DFT results

When GaAs (F-43m) with Zn on 3.12% of the Ga sites (6.9×10²⁰ cm⁻³) (periodic array of neutral dopants, at the undoped r2SCAN lattice, no spin-orbit coupling) is calculated with HSE06 on r²SCAN geometries (remark: not checked against measurements), the number of valence-band holes per acceptor is 1 and the calculated E<sub>C</sub> − E<sub>V</sub> of the undoped host is 1.304 eV.

We ran TASK on r²SCAN+rVV10 geometries on Nb-doped 2H-WS<sub>2</sub> (P63/mmc) with 2% of W sites substituted (3.7×10²⁰ cm⁻³) (layered bulk, periodic dopants (q = 0), undoped r2SCAN+rVV10 cell, w/o SOC) (remark: not checked against measurements) and found that its number of valence-band holes per acceptor is 1.